Within TASK, N_O near the a-SiO2/a-InGaZnO4 interface (model 2) (3.5 Å into the amorphous InGaZnO4 from interface 2) (remark: one site in one model; one charge is only metastable; the glass itself may hold the carrier; includes a wider rearrangement of the stack; an unsure charge correction; its depth differs with its charge; the same calculation in HSE06 missed its lab check) is found to have a transition level above valence band of amorphous InGaZnO4 (+5/+3) of -0.07 eV and a transition level above valence band of amorphous InGaZnO4 (+4/+3) of -0.69 eV. O_i near the a-Al2O3/a-InGaZnO4 interface (4.4 Å into the amorphous InGaZnO4 from interface 1, bonded to 2 O at charge +2, bonded to 2 Ga + 1 Zn at charge -2) was studied in r2SCAN (remark: one site in one model; a metastable level in HSE06; the glass itself may hold the carrier; the defect moves or rebonds away from this site; not converged with the cell's size; the same calculation in HSE06 missed its lab check), where its transition level above valence band of amorphous InGaZnO4 (0/-1) equals 0.79 eV.